Q: What does r²SCAN give for an O atom (bonded to 3 Ga; 2.94 Å from the defect) at interstitial H (charge +1; as a hydroxyl; nearest metals Ga at 2.4 Å, Zn at 2.4 Å, Ga at 2.6 Å, Ga at 3.1 Å and Ga at 3.2 Å) in amorphous Ga-Zn oxide (Ga:Zn = 5:1) (remark: not checked against measurements; a learned potential made the glass; without the cell's charged background, about 0.2 eV higher per unit of positive charge; with the core hole its sign may differ)?
A: The ΔEB(O 1s, initial state) with respect to the pristine-film O average is 0.73 eV and the initial-state O 1s core-level binding energy shift relative to the same atom in the defect-free structure is 0.16 eV.

Task: estimate the r2SCAN on HSE06 geometries result for Na replacing Ga in hexagonal GaN (charge -1, spin 1/2, about Cs symmetry, nucleus: Ga with 4 N at 1.93 to 1.94 Å, 1.94 Å from the atom with the most spin, mean of 2 alike) (remark: the isotropic part lacks core polarization; in a test radical the isotropic part was over 25% off the all-electron value).
Answer: A_iso(⁶⁹Ga) -95.3 MHz and axial hyperfine coupling constant b of ⁶⁹Ga (with A∥ = a + 2b) 1.27 MHz

Task: estimate the r²SCAN result for oxygen-vacancy–nitrogen complex near the interface of an amorphous HfO2 film on amorphous In3GaZn2O8 (within non-crystalline In3GaZn2O8, 6.4 Å from interface no. 1) (remark: one site in one model; not checked against measurements).
Answer: energy released on binding a free N atom, with the defect in charge state 0 both before and after 3.59 eV

Q: What does r2SCAN+rVV10 give for single chromium atom on free-standing graphene with a divacancy whose 4 rim carbons each carry one H (adsorbed state, relaxed)?
A: The Cr Bader charge is 0.42 e, the Hirshfeld moment on Cr is 5.20 μ_B, the net spin magnetization is 6 μ_B and the distance of closest approach between Cr and C atoms is 2.23 Å.

Q: What does PBEsol give for oxygen atoms inserted at random interstitial positions in IrAl [Pm-3m] (concentration of 11.8 per 100 host sites) (remark: a cell changed shape, which a film might not allow; not fully relaxed)?
A: The theoretical density is 12.6 g cm⁻³ and the volume change relative to the perfect crystal with the same number of lattice sites (uncertainty at least 0.5 percentage points) is 9.5 %.

Q: What does r2SCAN-D4//ωB97X-D3(BJ) give for the gas-phase ion-pair formation e⁻ + SnH2(NHMe2) → SnH2⁻ + HNMe2⁺ + e⁻ (remark: not checked against measurements)?
A: The Eth (thermochemical, 0 K) is 7.71 eV.

Q: What does r2SCAN-D4/SMD//B3LYP-D4 give for the aqueous cleavage of the Si-Sn bond of Si(OH)3-SnH3 (a cluster model of SiGeSn) by water (3 further explicit waters, in pure water, associative path) (remark: this method missed its lab check)?
A: The ΔGRC relative to isolated reactants (T = 25 °C) is 5.6 kJ/mol, the free energy of the Si–O bond-forming transition state TS1 relative to the isolated reactants at 25 °C is 54.3 kJ/mol, the ΔG of the first intermediate (adduct) vs. separated reactants at 25 °C is 41.8 kJ/mol, the Gibbs free energy of TS2 (Si–Sn bond cleavage) relative to the separated reactants at 25 °C is 52.1 kJ/mol, the G(INT2) − G(separated reactants) at 25 °C (bond broken, new group on the center) is 16.8 kJ/mol and the Gibbs free energy of TS3 (Si-O bond formation) relative to the separated reactants at 25 °C is 42.0 kJ/mol.

Q: What does r²SCAN give for the 108 O atoms in amorphous ternary oxide containing indium and gallium in a mole ratio of 1 to 2 (undefected host, quenched structure no. 1) (remark: not checked against measurements; a learned potential made the glass)?
A: The mean initial-state O 1s BE shift of the 21 atoms with 3 Ga nearest neighbors (vs. the overall O mean) is 0.06 eV, the mean O 1s core-level binding-energy shift in the initial-state approximation for the 19 sites coordinated by 2 In and 1 Ga, referenced to the mean of all O sites is -0.24 eV, the mean O 1s core-level binding-energy shift in the initial-state approximation for the 18 sites coordinated by 2 In and 2 Ga, referenced to the mean of all O sites is 0.10 eV, the mean O 1s core-level binding-energy shift in the initial-state approximation for the 4 sites coordinated by 3 In and 1 Ga, referenced to the mean of all O sites is 0.18 eV, the mean O 1s core-level binding-energy shift in the initial-state approximation for the 36 sites coordinated by 1 In and 2 Ga, referenced to the mean of all O sites is 0.00 eV and the mean O 1s core-level binding-energy shift in the initial-state approximation for the 9 sites coordinated by 1 In and 3 Ga, referenced to the mean of all O sites is 0.08 eV.

Q: What does HSE06 give for oxygen vacancy in amorphous indium–gallium–zinc oxide (In:Ga:Zn atomic ratio 3:2:1) (realization no. 4 of the 174-atom cell, electron chemical potential at the CBM, atomic reference ½O2) (remark: a learned potential made the glass; not checked against measurements)?
A: The formation energy of the most favorable site in the +2 charge state is 1.61 eV and the formation energy of the most favorable site in the 0 charge state is 2.54 eV.

Task: estimate the LAK on r2SCAN geometries result for a Zn atom (neighbours O at 1.92, 2.02, 2.05 and 2.43 Å; H at 1.70 Å; nearest metal Ga at 3.13 Å; 1.7 Å from the defect) at interstitial H (charge 0; as H on metal; nearest metals Zn at 1.7 Å, Ga at 2.5 Å, Ga at 2.8 Å, Ga at 2.9 Å and In at 2.9 Å) in amorphous phase of In-Ga-Zn-O with 1:2:1 cation stoichiometry (remark: a learned potential made the glass; this form is never the stable one in HSE06).
Answer: s-orbital spin population in the atom's PAW sphere 0.006 electrons, on-site p spin magnetisation within the PAW radius 0.019 electrons and atomic d spin population ρd within the PAW radius 0.079 electrons

Q: What does ωB97X-D3(BJ) give for the transition state of the gas-phase reaction Ru(EtCp)(dmpd) + C6H5OH → Ru(OC6H5)(dmpd) + EtCpH (singlet path; second reactant: a molecular model of a phenolic hydroxyl; surface modeled: an oxidised carbon mask, or a resist; EtCpH: 1-ethylcyclopentadiene, dmpd: 2,4-dimethylpentadienyl)?
A: The length of the forming H–C bond is 1.29 Å and the Mayer bond index for the forming H-C bond is 0.58.

Q: What does rev-vdW-DF2 give for the atomic C adsorbate on the Rh(110) slab (C at 1.6 at./nm², strongest binding site)?
A: The ν_min(C) (lowest of 3 modes, fixed host) is 386 cm-1, the second lowest of the three C normal-mode frequencies in a rigid host is 454 cm-1 and the C local vibrational mode (LVM) frequency, highest of three, host frozen is 654 cm-1.

Q: What does r²SCAN give for the body-centred cubic W(110) / melt-quenched TiN / body-centred cubic W(110) structure with a TiN thickness near 10 Å (lowest-energy structure of 3 small-cell samples, stack written from bottom to top, close-packed directions parallel) (remark: a learned potential made the glass; the film is partly ordered)?
A: The Bader charge of interlayer Ti, averaged over atoms is 1.58 e and the Bader charge of interlayer N, averaged over atoms is -1.73 e.

Q: What does LAK on r2SCAN geometries give for a Ga atom (with a share of the trapped electrons; neighbours O at 1.81, 1.83 and 1.97 Å; nearest metal Ga at 2.46 Å; 2.46 Å from the defect) at interstitial H (charge -1; as a hydroxyl; nearest metals Zn at 2.4 Å, Ga at 2.5 Å, In at 2.5 Å, In at 2.8 Å and Ga at 3.2 Å) in amorphous InGaZnO4 of low density (5.53 g/cm³) (remark: such values missed their lab check; a learned potential made the glass; metals trap two of the electrons, and in HSE06 such forms are almost never as stable as charge +1; includes a lasting rearrangement of the glass)?
A: The ⁷¹Ga C_Q is 18.4 MHz and the quadrupolar asymmetry parameter ηQ is 0.33.

Task: estimate the r2SCAN-D4/SMD//B3LYP-D4 with no outer waters result for the aqueous conversion of [GaF3(H2O)3] (octahedral, singlet) to [GaF3(H2O)2] (trigonal bipyramidal, singlet) (balanced by liquid water) (remark: not checked against measurements).
Answer: ΔG° at 25 °C 11.6 kJ/mol

Task: estimate the r2SCAN+rVV10 result for the reaction Si-O + NH3 → Si-NH2 + H-O of one molecule with one Si-O bond in methylated silica glass (SiCOH) with equal numbers of methyl groups and Si atoms (simulation cell Si22C22O33H66) (at one 1.63 Å bond picked as typical, with the attacked Si bonded to 3 O and 1 C, and the leaving O to 2 Si at an angle of 133° to the bond, before the molecule comes) (remark: the glass is a bond-switching model).
Answer: QTAIM charge of the attacked Si center 3.15 e and atoms-in-molecules (AIM) net charge of the leaving oxygen -1.64 e

Q: What does dielectric-dependent range-separated hybrid r2SCAN give for P on Se's site in free-standing monolayer WSSe (Janus 2H) (remark: a charge is only barely stable)?
A: The lowest-energy charge state for a mid-gap Fermi level is -1 e, the highest stable charge state is 1 e and the minimum stable defect charge q_min is -1 e.

Task: estimate the PBEsol + Boltzmann transport result for TaB [Cmcm] (remark: the same calculation in r2SCAN missed its lab check).
Answer: ρa(673 K), phonon-limited 28.9 uOhm cm, electrical resistivity due to phonon scattering at 673 K, current along b 20.4 uOhm cm, electrical resistivity due to phonon scattering at 673 K, current along c 19.4 uOhm cm and average electrical resistivity over crystal directions at 673 K, phonon scattering only 22.2 uOhm cm

Task: estimate the r2SCAN+rVV10 result for Ru_3/ZrN(100) (clean surface) (energetically preferred 3D or upright adsorption geometry) (remark: the program warned about an electronic state).
Answer: shortest Ru-Ru distance in the cluster 2.35 Å, shortest distance to a surface N atom 2.01 Å, net atomic charge summed over the cluster, Bader method -1.42 e, cluster net spin magnetic moment from Hirshfeld analysis 3.0 μ_B and E_adh, frozen free-cluster reference (positive = bound) 7.96 eV

Q: What does a collision-limit estimate on r2SCAN-D4//PBE0-D3(BJ) give for the gas-phase reaction BMeCl2 → BMeCl + Cl (remark: not checked against measurements)?
A: The log₁₀ of the upper-bound high-pressure-limit rate coefficient in s⁻¹ at 200 °C is -37.0, the log₁₀ of the upper-bound high-pressure-limit rate coefficient in s⁻¹ at 300 °C is -27.5 and the log₁₀ of the upper-bound high-pressure-limit rate coefficient in s⁻¹ at 400 °C is -20.8.

Task: estimate the B2GP-PLYP-D3(BJ)//ωB97X-D3(BJ) result for the gas-phase dissociation PO(OH) → P(OH) + O (remark: not checked against measurements).
Answer: BDE(0 K) 7.00 eV

Q: What does transition-state theory with Eckart tunneling on r2SCAN-D4//ωB97X-D3(BJ) give for the abstraction reaction CuI(g) + SiH3(g) → Cu(g) + SiH3I(g) (remark: not checked against measurements; overstated, as the saddle lies below the reactants)?
A: The log10 of the high-pressure-limit rate constant (cm³ molecule⁻¹ s⁻¹) at 100 °C is -9.4, the log10 of the high-pressure-limit rate constant (cm³ molecule⁻¹ s⁻¹) at 200 °C is -9.4, the log10 of the high-pressure-limit rate constant (cm³ molecule⁻¹ s⁻¹) at 300 °C is -9.4 and the log10 of the high-pressure-limit rate constant (cm³ molecule⁻¹ s⁻¹) at 400 °C is -9.5.

Q: What does rev-vdW-DF2 give for Br adlayer on the Mo(110) surface (in-plane cell area 1.12 nm²)?
A: The eΦ at an adsorbate coverage of 0.9 per nm² is 4.72 eV, the average net Bader charge on each adsorbate at 0.9 nm^-2 is -0.51 e, the eΦ at an adsorbate coverage of 1.8 per nm² is 4.61 eV, the average net Bader charge on each adsorbate at 1.8 nm^-2 is -0.51 e, the eΦ at an adsorbate coverage of 3.6 per nm² is 4.43 eV and the average net Bader charge on each adsorbate at 3.6 nm^-2 is -0.52 e.

Task: estimate the PBEsol result for α-PbO2-type TiO2 with 4 Zr for Ti in 8 formula units (one quasi-random cell, stress-free) (remark: the same calculation in r2SCAN+rVV10 missed its lab check; the α-PbO2-type cell is partly reconstructed; these methods wrongly put other TiO2 phases below rutile; the α-PbO2-type cell's phonons weren't tested).
Answer: energy difference ΔE relative to the rutile structure -99.2 meV per formula unit